- alpha-Al₂O₃ (R-3c, no. 167), complex of an O vacancy and an interstitial H atom, charge -3, atom: Al with 1 H at 1.66 Å, 3 O at 2.00 to 2.59 Å and 4 Al at 2.50 to 2.59 Å, 1.1 Å from the defect: HSE06 ΔSCF on r2SCAN geometries (remark: such values missed their lab check, which had only other elements) Al 2p XPS chemical shift relative to the defect-free host -3.98 eV
- Al2O3 on Al0.25Ga0.75N(0001), Al atom (bonded to 4 O at 1.74 to 1.79 Å; 2.2 Å from the defect's centre; 4.8 Å into the amorphous Al2O3 from the interface at the Ga face (0001) of Al0.25Ga0.75N) at an O vacancy (charge +2; 3.9 Å into the amorphous Al2O3 from the interface at the N face (000-1) of Al0.25Ga0.75N) in a stack: r2SCAN ΔSCF on HSE06 geometries (remark: atoms' shifts narrowly missed their lab check; one small model of the interface; the glass has partly ordered; includes a wider rearrangement of the stack; atoms move off their sites; the frozen core made Al's shifts 12% off in test molecules; includes this model's interface dipole) shift in the aluminum 2p core-electron binding energy from its mean inside the pristine Al₀.₂₅Ga₀.₇₅N 1.75 eV
- amorphous Al₂O₃ sandwiched between two W(110) electrodes, Al atom (bonded to 4 O at 1.77 to 1.85 Å; 3.6 Å into the amorphous Al2O3 from the electrode's outer plane) in a stack: LAK ΔSCF on r2SCAN geometries (remark: atoms' shifts narrowly missed their lab check; one small model of the interface; the stack has a lower, rebuilt form; the shift's zero is unsure by a few tenths of an eV; the frozen core made Al's shifts 12% off in test molecules) ΔBE(Al 2p) vs. the mean in amorphous Al₂O₃ at 3–5.5 Å from the metal 0.21 eV
- pseudomorphic Al0.25Ga0.75N on GaN(0001), Al atom (bonded to 1 H at 1.76 Å and 4 N at 1.93 to 2.00 Å; bonded to the added H; 0.9 Å into the Al0.25Ga0.75N from the interface at the N face (000-1) of GaN) at interstitial H (charge -1; 0.3 Å into the Al0.25Ga0.75N from the interface at the N face (000-1) of GaN) in a stack: r2SCAN ΔSCF on HSE06 geometries (remark: atoms' shifts narrowly missed their lab check; one small model of the interface; the alloy is an ordered stand-in; the frozen core made Al's shifts 12% off in test molecules) Al 2p chemical shift relative to the same atom in the absence of the defect -0.61 eV
- AlN, complex of O on the N site and a N vacancy, charge 0, atom: Al with 2 N at 1.92 to 1.93 Å and 1 O at 2.10 Å, 1.8 Å from the defect: HSE06 ΔSCF on r2SCAN geometries (remark: such values missed their lab check, which had only other elements) Al 2p XPS chemical shift relative to the defect-free host -0.21 eV
- diamond cubic Si (Fd-3m), Al on Si's site next to Ge on Si's site, charge -1, atom: Al with 3 Si at 2.41 Å and 1 Ge at 2.43 Å, part of the defect: HSE06 ΔSCF on r2SCAN geometries (remark: such values missed their lab check, which had only other elements; one k-point can split like atoms by about 0.3 eV) Al 2p core-level binding energy shift relative to substitutional Al on the Si site in charge state -1 0.05 eV
- Al₂O₃ on the Ga-terminated GaAs(001) surface, Al atom (bonded to 5 O at 1.82 to 1.93 Å; 6.4 Å into the amorphous Al2O3 from the interface) in a stack: PBEsol ΔSCF on HSE06 geometries (remark: atoms' shifts narrowly missed their lab check; one small model of the interface; the frozen core made Al's shifts 12% off in test molecules) Al 2p core-level shift with respect to the mean binding energy in the a-Al₂O₃ interior 0.84 eV, initial-state (IS) term of the Al 2p core-level shift (CLS) with the mean line inside the amorphous Al₂O₃ taken as zero 0.84 eV, total minus initial-state Al 2p core-level shift (both relative to the mean line inside the amorphous Al₂O₃) 0.00 eV
- (100)-oriented orthorhombic Hf₀.₅Zr₀.₅O₂ on amorphous Al₂O₃, Al atom (bonded to 4 O at 1.76 to 1.83 Å; 3.3 Å from the defect's centre; 3.8 Å into the amorphous Al2O3 from the interface) at interstitial H (charge +1; 1.5 Å into the amorphous Al2O3 from the interface) in a stack: HSE06 ΔSCF (remark: atoms' shifts narrowly missed their lab check; one small model of the interface; the alloy is an ordered stand-in; the frozen core made Al's shifts 12% off in test molecules) Al 2p chemical shift relative to the same atom in the absence of the defect 0.22 eV
- rutile SnO2 (P42/mnm), Al on Sn's site next to Nb on Sn's site, charge 0, atom: Al with 6 O at 1.91 to 2.09 Å, part of the defect: r2SCAN ΔSCF (remark: such values missed their lab check, which had only other elements) Al 2p core-level binding energy shift relative to substitutional Al on the Sn site in charge state -1 0.75 eV, Al 2p BE shift due to initial-state effects, relative to the Al-on-Sn defect at q = -1 0.78 eV, core-hole screening contribution to the Al 2p binding-energy shift with respect to substitutional Al_Sn with charge -1 -0.03 eV
- α-quartz SiO₂, complex of Al on the Si site and S on the O site, charge +1, atom: Al with 4 O at 1.68 to 1.96 Å, part of the defect: HSE06 ΔSCF on r2SCAN geometries (remark: such values missed their lab check, which had only other elements) Al 2p core-level binding energy shift relative to substitutional Al on the Si site in charge state -1 3.86 eV
- InGaZnO4 (P2/m), Al on Ga's site next to a vacancy of Ga, Ga and Zn ordered in rows, charge -3, atom: Al with 5 O at 1.73 to 2.14 Å, part of the defect: r2SCAN ΔSCF (remark: such values missed their lab check, which had only other elements) Al 2p core-level binding energy shift relative to substitutional Al on the Ga site in charge state 0 -1.34 eV, Al 2p BE shift due to initial-state effects, relative to the Al-on-Ga defect at q = 0 -1.36 eV, core-hole screening contribution to the Al 2p binding-energy shift with respect to substitutional Al_Ga with charge 0 0.02 eV
- a-Al₂O₃/a-InGaZn₄O₇ stack, Al atom (bonded to 5 O at 1.79 to 2.07 Å; 2.0 Å from the defect's centre; 1.8 Å into the amorphous Al2O3 from the interface) at an O vacancy with added 2 H (charge +4; 0.1 Å into the amorphous InGaZn4O7 from the interface) in a stack: r2SCAN ΔSCF on HSE06 geometries (remark: atoms' shifts narrowly missed their lab check; one small model of the interface; includes a wider rearrangement of the stack; the passivant doesn't stay bonded at the defect; the frozen core made Al's shifts 12% off in test molecules) Al 2p chemical shift relative to the same atom in the absence of the defect 1.93 eV